compound & symmetry & case & functional & result \\
\hline
SbAs4 & C2/m & neutral As antisite on the Sb site, 30-atom simulation cell & PBE & mean outward shift of the defect site's first shell of neighbours -0.070 Å; largest shift of a host atom 0.141 Å \\
magnesium metasilicate & C2/m & neutral vacant O site (next to 1 Mg and 2 Si), 30-atom simulation cell & PBEsol & mean outward shift of the defect site's first shell of neighbours -0.038 Å; largest shift of a host atom 0.112 Å \\
MgCaO2 & R-3m & neutral vacant O site, 28-atom simulation cell & PBEsol & mean outward shift of the defect site's first shell of neighbours 0.035 Å; largest shift of a host atom 0.036 Å \\
Hf3InN4 & Pm-3m & neutral vacant Hf site, 64-atom simulation cell & PBEsol & mean outward shift of the defect site's first shell of neighbours 0.080 Å; largest shift of a host atom 0.136 Å \\
NbWS2Se2 & P-6m2 & neutral vacant S site, 24-atom simulation cell & PBE+D3(BJ) & mean outward shift of the defect site's first shell of neighbours -0.024 Å; largest shift of a host atom 0.036 Å \\
Sr2Pb2O3S & Fmm2 & neutral vacant O site (site 1 of 2), 32-atom simulation cell & rev-vdW-DF2 & mean outward shift of the defect site's first shell of neighbours 0.087 Å \\
In2Ga2AlAs5 & R3m & neutral Ga antisite on the In site (site 1 of 2), 40-atom simulation cell & PBEsol & mean outward shift of the defect site's first shell of neighbours -0.128 Å; largest shift of a host atom 0.165 Å \\
NbMoSe4 & P-6m2 & neutral vacant Mo site, 24-atom simulation cell & rev-vdW-DF2 & mean outward shift of the defect site's first shell of neighbours -0.004 Å; largest shift of a host atom 0.027 Å \\